Within DFT (r2SCAN), hexagonal YAlO3 in P63/mmc is found to have a ρ of 4.63 g/cm³, an energy above the convex hull of competing phases of 113 meV/atom and an E_coh of 6.77 eV atom⁻¹. Experimentally, YAlO3 (orthorhombic perovskite, Pnma) has a density of 5.35 g/cm³.

Ba1 Cs3 F5 in Amm2 was studied in DFT (r2SCAN), where its ρ equals 4.54 g/cm³ and its E_coh equals 4.15 eV atom⁻¹.

O5 Ti4 in I4/m (compare: mixture) was studied in LDA against the same mixture, where its energy above the competing phase assemblage in the local-density approximation equals 13 meV/atom.

scheelite-type YVO₄ was studied in r2SCAN, averaged at 300 K, where its direction-averaged hole mass equals 3.05 m0.

Within r2SCAN+rVV10, Al1 C1 Mg2 in P-3m1 is found to have a formation enthalpy of -0.05 eV atom⁻¹.

Within DFT (r2SCAN), Br2 Zr1 in R3m is found to have an electron band mass of 0.69 m0.

F4 Fe1 H1 in Imma was studied in r2SCAN+U, where its V/N equals 9.9 A^3/atom.

Within r2SCAN+rVV10, Bi1 K1 Sn1 in P6₃mc is found to have a formation enthalpy of -0.35 eV atom⁻¹.

Within DFT (r2SCAN), Cs1 Lu1 S2 in P6₃/mmc (remark: without LO-TO splitting) is found to have a top zone-centre optical mode of 289 cm⁻¹.

AlB in P63/mmc was studied in DFT (r2SCAN), where its spin polarization of the current (negative for minority spin) equals 0.0 %.

Within DFT (r2SCAN), B5 Be1 Lu3 in P-62m is found to have a calculated band gap of 0.00 eV.

B6 Co6 Ni6 Pu1 in R-3m was studied in DFT (r2SCAN), where its formation enthalpy equals -0.29 eV atom⁻¹.